Calculated properties

When CsZr2(PO4)3 (R-3c) (at 600 K) is calculated with r2SCAN, the third- to second-order force ratio F_3/F_2 in percent at classical thermal displacements is 18, the % of heat-carrying phonon scattering from 4ph processes is 34 and the coherences' conductivity κ_C as a percentage of total lattice thermal conductivity is 53.
When rhombohedral CaHfN2 (R-3m) (at 300 K) is calculated with r2SCAN, the third- to second-order force ratio F_3/F_2 in percent at classical thermal displacements is 12, the % of heat-carrying phonon scattering from 4ph processes is 8 and the coherences' conductivity κ_C as a percentage of total lattice thermal conductivity is 1.
When Zn5Se4S (P3m1) (at 300 K) is calculated with r2SCAN, the third- to second-order force ratio F_3/F_2 in percent at classical thermal displacements is 22 and the % of heat-carrying phonon scattering from 4ph processes is 13.
We ran r2SCAN+rVV10 on tetragonal ZnGaAlTe4 (I-4) (at 300 K) and found that its third- to second-order force ratio F_3/F_2 in percent at classical thermal displacements is 18, its % of heat-carrying phonon scattering from 4ph processes is 8 and its coherences' conductivity κ_C as a percentage of total lattice thermal conductivity is 1.